{"compound": "Ga6BAs7", "space_group": "R3m, no. 160", "method": "PET-MAD-S 1.6 (machine-learned potential)", "stiffness matrix element C44 [GPa]": 40.74, "Voigt-Reuss-Hill Poisson ratio ν_VRH": 0.234, "theoretical Vickers hardness (H_v, empirical model) [GPa]": 6.724, "polycrystalline longitudinal sound velocity [km s⁻¹]": 4.933, "v_t (polycrystal) [km s⁻¹]": 2.905, "elastic-constant Debye temperature T_D [K]": 345.1}
{"compound": "YZr4Mn5", "space_group": "P4/mmm", "method": "PET-OMat-S (machine-learned potential)", "stiffness matrix element C44 [GPa]": 29.12, "Voigt-Reuss-Hill Poisson ratio ν_VRH": 0.357, "polycrystalline longitudinal sound velocity [km s⁻¹]": 4.860, "v_t (polycrystal) [km s⁻¹]": 2.291, "elastic-constant Debye temperature T_D [K]": 298.9}
{"compound": "Ga3AlSbAs3", "space_group": "P3m1", "method": "PET-OMat-S (machine-learned potential)", "stiffness matrix element C44 [GPa]": 28.03, "Voigt-Reuss-Hill Poisson ratio ν_VRH": 0.249, "theoretical Vickers hardness (H_v, empirical model) [GPa]": 4.957, "polycrystalline longitudinal sound velocity [km s⁻¹]": 4.529, "v_t (polycrystal) [km s⁻¹]": 2.618, "elastic-constant Debye temperature T_D [K]": 294.9}
{"compound": "RbInBiH", "space_group": "P3m1, no. 156", "method": "optB88-vdW", "stiffness matrix element C44 [GPa]": 12.77, "Voigt-Reuss-Hill Poisson ratio ν_VRH": 0.254, "polycrystalline longitudinal sound velocity [km s⁻¹]": 2.551, "v_t (polycrystal) [km s⁻¹]": 1.464, "elastic-constant Debye temperature T_D [K]": 153.4}
{"compound": "Mg7Ga", "space_group": "P-6m2, no. 187", "method": "MACE-MPA-0 (machine-learned potential)", "stiffness matrix element C44 [GPa]": 16.39, "Voigt-Reuss-Hill Poisson ratio ν_VRH": 0.299, "polycrystalline longitudinal sound velocity [km s⁻¹]": 5.229, "v_t (polycrystal) [km s⁻¹]": 2.799, "elastic-constant Debye temperature T_D [K]": 332.6}
{"compound": "AgAu2InBi2", "space_group": "P-4m2, no. 115", "method": "SevenNet-0 (machine-learned potential)", "stiffness matrix element C44 [GPa]": 6.31, "Voigt-Reuss-Hill Poisson ratio ν_VRH": 0.454, "polycrystalline longitudinal sound velocity [km s⁻¹]": 2.405, "v_t (polycrystal) [km s⁻¹]": 0.701, "elastic-constant Debye temperature T_D [K]": 79.69}
{"compound": "Fe4CoAl2", "space_group": "R-3m", "method": "EAM (force field)", "stiffness matrix element C44 [GPa]": 55.03, "Voigt-Reuss-Hill Poisson ratio ν_VRH": 0.293, "polycrystalline longitudinal sound velocity [km s⁻¹]": 5.922, "v_t (polycrystal) [km s⁻¹]": 3.203, "elastic-constant Debye temperature T_D [K]": 458.9}
{"compound": "Li4RhAg3", "space_group": "R-3m, no. 166", "method": "PET-MAD-S 1.6 (machine-learned potential)", "stiffness matrix element C44 [GPa]": 15.19, "Voigt-Reuss-Hill Poisson ratio ν_VRH": 0.361, "polycrystalline longitudinal sound velocity [km s⁻¹]": 3.475, "v_t (polycrystal) [km s⁻¹]": 1.622, "elastic-constant Debye temperature T_D [K]": 224.0}
{"compound": "Ru2CoAl3", "space_group": "P4/mmm, no. 123", "method": "MACE-MPA-0 (machine-learned potential)", "stiffness matrix element C44 [GPa]": 116.8, "Voigt-Reuss-Hill Poisson ratio ν_VRH": 0.241, "polycrystalline longitudinal sound velocity [km s⁻¹]": 6.872, "v_t (polycrystal) [km s⁻¹]": 4.013, "elastic-constant Debye temperature T_D [K]": 563.8}
{"compound": "PtIrNi", "space_group": "P3m1, no. 156", "method": "SevenNet-0 (machine-learned potential)", "stiffness matrix element C44 [GPa]": 45.07, "Voigt-Reuss-Hill Poisson ratio ν_VRH": 0.384, "polycrystalline longitudinal sound velocity [km s⁻¹]": 4.456, "v_t (polycrystal) [km s⁻¹]": 1.931, "elastic-constant Debye temperature T_D [K]": 269.9}
{"compound": "CaLa2Zn6", "space_group": "P6/mmm, no. 191", "method": "PET-OMat-S (machine-learned potential)", "stiffness matrix element C44 [GPa]": 16.09, "Voigt-Reuss-Hill Poisson ratio ν_VRH": 0.325, "polycrystalline longitudinal sound velocity [km s⁻¹]": 3.466, "v_t (polycrystal) [km s⁻¹]": 1.764, "elastic-constant Debye temperature T_D [K]": 207.5}
{"compound": "HfVSb", "space_group": "I4/mmm, no. 139", "method": "PET-MAD-S 1.6 (machine-learned potential)", "stiffness matrix element C44 [GPa]": 24.84, "Voigt-Reuss-Hill Poisson ratio ν_VRH": 0.356, "polycrystalline longitudinal sound velocity [km s⁻¹]": 4.005, "v_t (polycrystal) [km s⁻¹]": 1.896, "elastic-constant Debye temperature T_D [K]": 237.7}
{"compound": "Ge2Sn3S6Se4", "space_group": "P3m1", "method": "PET-OMat-S+D3(BJ) (machine-learned potential)", "stiffness matrix element C44 [GPa]": 9.38, "Voigt-Reuss-Hill Poisson ratio ν_VRH": 0.301}
{"compound": "MnWB", "space_group": "P4/mbm, no. 127", "method": "r2SCAN", "remark": "doubtful", "stiffness matrix element C44 [GPa]": 152.7, "largest atomic spin magnetic moment [Bohr magnetons]": 2.137, "Voigt-Reuss-Hill Poisson ratio ν_VRH": 0.237, "polycrystalline longitudinal sound velocity [km s⁻¹]": 6.010, "v_t (polycrystal) [km s⁻¹]": 3.529, "elastic-constant Debye temperature T_D [K]": 526.1}
{"compound": "Rb2SnH5F", "space_group": "I4mm", "method": "PET-MAD-S 1.6 (machine-learned potential)", "stiffness matrix element C44 [GPa]": 8.07, "Voigt-Reuss-Hill Poisson ratio ν_VRH": 0.264, "polycrystalline longitudinal sound velocity [km s⁻¹]": 2.772, "v_t (polycrystal) [km s⁻¹]": 1.571, "elastic-constant Debye temperature T_D [K]": 199.1}
{"compound": "Mn6Al2O", "space_group": "P-3m1, no. 164", "method": "MACE-MPA-0 (machine-learned potential)", "stiffness matrix element C44 [GPa]": 34.41, "Voigt-Reuss-Hill Poisson ratio ν_VRH": 0.319, "polycrystalline longitudinal sound velocity [km s⁻¹]": 4.565, "v_t (polycrystal) [km s⁻¹]": 2.352, "elastic-constant Debye temperature T_D [K]": 314.7}